DFT results

With r2SCAN+rVV10, we obtain for O substituting for N in Hf3Zr2C4N (space group R-3m) (1 in 4) a substitution energy of -1.80 eV. Calculations on Cl at the S position (next to 3 Sn) in ZrSn<sub>3</sub>S<sub>4</sub>Se<sub>4</sub> (space group C2/m, #12) (1 of 8 replaced) with r²SCAN yield a substitution energy of -0.75 eV. Calculations on Al at the Ge position in Ti<sub>3</sub>Ir<sub>2</sub>Ge<sub>3</sub> (space group P-62m, #189) (1 of 9 replaced) with MS-PBEl (remark: doubtful: it includes the strain energy of another functional's geometry) yield a substitution energy of 0.11 eV. With r²SCAN, we obtain for Sc substituting for Zr in Zr2Co (space group I4/mcm) (1 in 16) a substitution energy of 0.07 eV. Calculations on Ge at the Ga position in SrZn<sub>3</sub>Ga (space group I4mm, #107) (1 of 5 replaced) with PET-MAD-S 1.6 (machine-learned potential) yield a substitution energy of -0.16 eV. With r²SCAN, we obtain for Ta substituting for Zr in Zr4NiCu (space group I422) (1 in 16) a substitution energy of 0.45 eV. With PET-OMat-S (machine-learned potential), we obtain for Ga at the B position in Fe<sub>4</sub>CoB<sub>2</sub>Si (space group Fmmm, #69) (1 of 8 replaced) a substitution energy of 1.99 eV. With PBEsol, we obtain for Mo at the Ga position in wurtzite GaAs (1 of 18 replaced) a substitution energy of 2.89 eV. With r2SCAN+rVV10, we obtain for Zn at the Li position in K<sub>2</sub>LiSb (space group Cmcm, #63) (1 of 8 replaced) (remark: doubtful) a substitution energy of 1.25 eV. With r2SCAN+rVV10, we obtain for N at the S position (site 4 of 6) in ZrSn<sub>4</sub>S<sub>6</sub>Se<sub>4</sub> (space group P3m1, #156) (1 of 18 replaced) (remark: doubtful: it includes the strain energy of another functional's geometry) a substitution energy of 3.03 eV. With TM, we obtain for S at the O position in Sc<sub>3</sub>IrO (space group Cmcm, #63) (1 of 6 replaced) (remark: doubtful: it includes the strain energy of another functional's geometry) a substitution energy of 3.26 eV. Calculations on Se at the As position in InB<sub>2</sub>P<sub>2</sub>As (space group P3m1, #156) (1 of 4 replaced) with LDA (remark: doubtful: it includes the strain energy of another functional's geometry) yield a substitution energy of 1.08 eV. With HSE06, we obtain for Ga substituting for W in WMoS2Se2 (space group Pmn21) (1 in 4) (remark: doubtful: it includes the strain energy of another functional's geometry) a substitution energy of 4.63 eV. With HSE06, we obtain for vanadium at the Sn position in Ruddlesden–Popper Ba<sub>3</sub>Sn<sub>2</sub>O<sub>7</sub> (1 of 4 replaced) (remark: doubtful: it includes the strain energy of another functional's geometry) a substitution energy of -2.83 eV. With r²SCAN, we obtain for Au at the Rh position in Mn<sub>2</sub>Ir<sub>9</sub>Rh (space group P4/mmm, #123) (1 of 4 replaced) a substitution energy of 1.60 eV. Calculations on Ti substituting for Mo in ZrNbMoN3 (space group P-3m1) (1 in 8) with PET-MAD-S 1.6 (machine-learned potential) yield a substitution energy of -3.68 eV.